Computed values

r2SCAN gives AgAu2In2 in Pmmn a unscreened plasma energy of free electrons of 7.11 eV, a least unscreened plasma energy over polarisations of 6.21 eV, a plasmonic quality −ε1/ε2 at 633 nm of 1.1, a sunlight absorbed by an opaque piece of 23 %, a daylight through a 10 nm film of 30 % and a width of hyperbolic range of 0.00 eV. r2SCAN predicts that TaNi12Ge3 in P4/mmm has a unscreened plasma energy of free electrons of 2.14 eV, a least unscreened plasma energy over polarisations of 1.26 eV, a lowest plasmon of 18.34 eV, a plasmonic quality −ε1/ε2 at 633 nm of 0.43, a sunlight absorbed by an opaque piece of 37 % and a daylight through a 10 nm film of 20 %. r2SCAN predicts that Lu5Ge3 in P63/mcm has a unscreened plasma energy of free electrons of 2.06 eV, a least unscreened plasma energy over polarisations of 1.99 eV, a lowest plasmon of 15.61 eV, a sunlight absorbed by an opaque piece of 52 %, a daylight through a 10 nm film of 23 % and a width of hyperbolic range of 0.00 eV. r2SCAN predicts that CoTa4P in I422 has a unscreened plasma energy of free electrons of 1.80 eV, a least unscreened plasma energy over polarisations of 1.67 eV, a lowest plasmon of 21.67 eV, a sunlight absorbed by an opaque piece of 43 %, a daylight through a 10 nm film of 20 % and a width of hyperbolic range of 0.00 eV. r2SCAN gives DyCuSn in P63/mmc a unscreened plasma energy of free electrons of 3.19 eV, a least unscreened plasma energy over polarisations of 2.22 eV, a lowest plasmon of 13.98 eV, a plasmonic quality −ε1/ε2 at 633 nm of 0.37, a sunlight absorbed by an opaque piece of 47 % and a daylight through a 10 nm film of 38 %. r2SCAN predicts that Ag6Pd6Sr in Immm has a unscreened plasma energy of free electrons of 4.63 eV, a least unscreened plasma energy over polarisations of 4.27 eV, a lowest plasmon of 7.42 eV, a plasmonic quality −ε1/ε2 at 633 nm of 0.45, a sunlight absorbed by an opaque piece of 36 % and a daylight through a 10 nm film of 34 %. r2SCAN gives CoReB in Pnma a unscreened plasma energy of free electrons of 2.98 eV, a least unscreened plasma energy over polarisations of 2.19 eV, a plasmonic quality −ε1/ε2 at 633 nm of 0.08, a sunlight absorbed by an opaque piece of 38 %, a daylight through a 10 nm film of 14 % and a width of hyperbolic range of 0.00 eV. r2SCAN predicts that La2ZnAl in Pmm2 has a unscreened plasma energy of free electrons of 2.79 eV, a least unscreened plasma energy over polarisations of 2.14 eV, a lowest plasmon of 12.15 eV, a plasmonic quality −ε1/ε2 at 633 nm of 0.24, a sunlight absorbed by an opaque piece of 38 % and a daylight through a 10 nm film of 19 %. r2SCAN gives BiInAu3 in P21/m a unscreened plasma energy of free electrons of 5.39 eV, a least unscreened plasma energy over polarisations of 5.21 eV, a lowest plasmon of 10.79 eV, a plasmonic quality −ε1/ε2 at 633 nm of 0.66, a sunlight absorbed by an opaque piece of 27 % and a daylight through a 10 nm film of 19 %. r2SCAN gives ZnPd2Mo in P4/mmm a unscreened plasma energy of free electrons of 3.67 eV, a least unscreened plasma energy over polarisations of 3.60 eV, a lowest plasmon of 19.39 eV, a plasmonic quality −ε1/ε2 at 633 nm of 0.15, a sunlight absorbed by an opaque piece of 36 % and a daylight through a 10 nm film of 18 %. r2SCAN gives AgCuMg2 in Fm-3m a unscreened plasma energy of free electrons of 8.59 eV, a lowest plasmon of 9.51 eV, a plasmonic quality −ε1/ε2 at 633 nm of 0.52, a sunlight absorbed by an opaque piece of 18 %, a daylight through a 10 nm film of 20 % and a mean interband ε2 from 800 to 2500 nm of 13. r2SCAN gives DyNiSn in P-62m a unscreened plasma energy of free electrons of 2.89 eV, a least unscreened plasma energy over polarisations of 2.42 eV, a lowest plasmon of 14.69 eV, a plasmonic quality −ε1/ε2 at 633 nm of 0.01, a sunlight absorbed by an opaque piece of 46 % and a daylight through a 10 nm film of 27 %.